Calculations on V8Pt (I4/mmm) with MEAM (force field) (remark: without LO-TO splitting) yield a highest optical phonon frequency at Γ of 272 cm-1.

With PET-OMat-S (machine-learned potential), we obtain for SrMgAg2In2 (P-3m1) (remark: without LO-TO splitting) a highest optical phonon frequency at Γ of 171 cm-1.

Calculations on Zr3Ni2Si4 (C2/m) with PBEsol (remark: without LO-TO splitting) yield a highest optical phonon frequency at Γ of 455 cm-1.

Calculations on Pd5Se (C2/m) with SevenNet-0 (machine-learned potential) (remark: without LO-TO splitting) yield a highest optical phonon frequency at Γ of 208 cm-1.

With MACE-MPA-0 (machine-learned potential), we obtain for CoGe2Hf2 (P4/mbm) (remark: without LO-TO splitting) a highest optical phonon frequency at Γ of 251 cm-1.

Calculations on Al5Co2Ir2Ni (P2/m) with PBEsol (remark: without LO-TO splitting) yield a highest optical phonon frequency at Γ of 415 cm-1.

Calculations on HfNiSi3 (Cmmm) with PBEsol (remark: without LO-TO splitting) yield a highest optical phonon frequency at Γ of 524 cm-1.

With MACE-MPA-0 (machine-learned potential), we obtain for ordered GaP0.8As0.2 (I-4m2) (remark: without LO-TO splitting) a highest optical phonon frequency at Γ of 360 cm-1.

Calculations on BeCdSe2 (Pmn2_1) with PBEsol (remark: without LO-TO splitting) yield a highest optical phonon frequency at Γ of 517 cm-1.

Calculations on AlCuTi (P-6m2) with PBEsol (remark: without LO-TO splitting) yield a highest optical phonon frequency at Γ of 367 cm-1.

Calculations on CdZn4Se2Te3 (Cm) with PET-OMAD-S (machine-learned potential) (remark: without LO-TO splitting) yield a highest optical phonon frequency at Γ of 214 cm-1.

With SevenNet-l3i5+D3(BJ) (machine-learned potential), we obtain for Na2Li2HfO4 (C2/m) (remark: without LO-TO splitting) a highest optical phonon frequency at Γ of 635 cm-1.

With PET-OMAD-S (machine-learned potential), we obtain for AlIr2Mo (P4/mmm) (remark: without LO-TO splitting) a highest optical phonon frequency at Γ of 369 cm-1.

With PET-OMat-S (machine-learned potential), we obtain for CsGaHg2Te4 (I222) (remark: without LO-TO splitting) a highest optical phonon frequency at Γ of 195 cm-1.

Calculations on ordered In0.25Ga0.75 (I4/mmm) with PET-OMat-S (machine-learned potential) (remark: without LO-TO splitting) yield a highest optical phonon frequency at Γ of 144 cm-1.

With PET-OMAD-S (machine-learned potential), we obtain for AgAu2CaZn2 (P-3m1) (remark: without LO-TO splitting) a highest optical phonon frequency at Γ of 190 cm-1.

With PBEsol, we obtain for Br3FrMn (P6_3/mmc) (remark: not the ground state; without LO-TO splitting) a highest optical phonon frequency at Γ of 221 cm-1.

With PBEsol, we obtain for AgLa2Sc (P4mm) (remark: without LO-TO splitting) a highest optical phonon frequency at Γ of 159 cm-1.

With PBEsol, we obtain for Al2IrSc (Cmcm) (remark: without LO-TO splitting) a highest optical phonon frequency at Γ of 361 cm-1.

Calculations on BaSn5Te6 (C2/m) with SevenNet-0 (machine-learned potential) (remark: without LO-TO splitting) yield a highest optical phonon frequency at Γ of 122 cm-1.

With PBEsol, we obtain for K2SCl6 (C2/m) (remark: without LO-TO splitting) a highest optical phonon frequency at Γ of 357 cm-1.

With PBEsol, we obtain for Ir2Mg2Si (P4/mbm) (remark: without LO-TO splitting) a highest optical phonon frequency at Γ of 445 cm-1.

Calculations on Mg4Zr5 (I4/mmm) with PBEsol (remark: without LO-TO splitting) yield a highest optical phonon frequency at Γ of 266 cm-1.

Calculations on MgPb2S2Se (P-3m1) with PBEsol (remark: without LO-TO splitting) yield a highest optical phonon frequency at Γ of 245 cm-1.

Calculations on Cu2S3SeSiZn (Cm) with PET-MAD-S 1.6 (machine-learned potential) (remark: without LO-TO splitting) yield a highest optical phonon frequency at Γ of 465 cm-1.

With PET-OMat-S (machine-learned potential), we obtain for IrGeP (Pmn21) (remark: without LO-TO splitting) a highest optical phonon frequency at Γ of 452 cm-1.

With PBEsol, we obtain for La3Au2Si4 (C2/m) (remark: without LO-TO splitting) a highest optical phonon frequency at Γ of 398 cm-1.

Calculations on CoCuRu (P-3m1) with SevenNet-0 (machine-learned potential) (remark: without LO-TO splitting) yield a highest optical phonon frequency at Γ of 332 cm-1.

Calculations on BS5Y6 (C2/m) with SevenNet-l3i5 (machine-learned potential) (remark: without LO-TO splitting) yield a highest optical phonon frequency at Γ of 423 cm-1.

Calculations on IrIn3 (Cmcm) with PBEsol (remark: without LO-TO splitting) yield a highest optical phonon frequency at Γ of 171 cm-1.

Calculations on AuBi4Pd2 (R-3m) with PBEsol (remark: without LO-TO splitting) yield a highest optical phonon frequency at Γ of 152 cm-1.

Calculations on AuIn3Ti4 (P4/mmm) with PBEsol (remark: without LO-TO splitting) yield a highest optical phonon frequency at Γ of 240 cm-1.